Calculated properties

With PBEsol on r²SCAN geometries, we obtain for Cr solute in hexagonal TaN [P-62m] (element-rich limits at μ_i = μ_i(pure element) or where a vacancy formation energy reaches zero, other compounds neglected) (remark: not checked against measurements; may not be converged with the cell's size; this route is in doubt) a Q_int (equilibrium, Ta-rich, from the most stable site) of 6.78 eV and a Q_int (equilibrium, N-rich, from the most stable site) of 9.47 eV.

Calculations on Be solute in orthorhombic Mo2C [Pbcn] (element-rich limits at μ_i = μ_i(pure element) or where a vacancy formation energy reaches zero, other compounds neglected) with PBEsol on r²SCAN geometries (remark: not checked against measurements) yield a Q_int (equilibrium, Mo-rich, from the most stable site) of 2.38 eV and a Q_int (equilibrium, C-rich, from the most stable site) of 2.68 eV.

Calculations on dissolved Pt in HfB2 [P6/mmm] (rich limits set by the pure elements or spontaneous vacancies, ignoring other compounds) with r2SCAN meta-GGA (remark: not checked against measurements; may not be converged with the cell's size; this route is in doubt) yield a Q_int (equilibrium, Hf-rich, from the most stable site) of 10.50 eV and a Q_int (equilibrium, B-rich, from the most stable site) of 10.24 eV.

With PBEsol on r²SCAN geometries, we obtain for Mg solute in cubic Ni3Si [Pm-3m] (element-rich limits at μ_i = μ_i(pure element) or where a vacancy formation energy reaches zero, other compounds neglected) (remark: not checked against measurements) a Q_int (equilibrium, Ni-rich, from the most stable site) of 6.08 eV and a Q_int (equilibrium, Si-rich, from the most stable site) of 5.65 eV.

With RPBE on r²SCAN geometries, we obtain for Fe solute in hexagonal Hf [P63/mmc] (remark: the same calculation in r2SCAN missed its lab check) an equilibrium interstitial diffusion activation energy Q, measured from its lowest-energy site of 0.80 eV.

With optB86b-vdW on r²SCAN geometries, we obtain for In solute in cubic ZrN [Fm-3m] (element-rich limits at μ_i = μ_i(pure element) or where a vacancy formation energy reaches zero, other compounds neglected) (remark: not checked against measurements) a Q_int (equilibrium, Zr-rich, from the most stable site) of 9.87 eV and a Q_int (equilibrium, N-rich, from the most stable site) of 12.69 eV.

Calculations on Cr solute in trigonal Ta2C [P-3m1] (element-rich limits at μ_i = μ_i(pure element) or where a vacancy formation energy reaches zero, other compounds neglected) with RPBE on r²SCAN geometries (remark: not checked against measurements) yield a Q_int (equilibrium, Ta-rich, from the most stable site) of 6.39 eV and a Q_int (equilibrium, C-rich, from the most stable site) of 7.38 eV.

Calculations on dissolved Ti in Nb2N [P-31m] (rich limits set by the pure elements or spontaneous vacancies, ignoring other compounds) with optB86b-vdW on r²SCAN geometries (remark: not checked against measurements) yield a Q_int (equilibrium, Nb-rich, from the most stable site) of 7.13 eV and a Q_int (equilibrium, N-rich, from the most stable site) of 8.71 eV.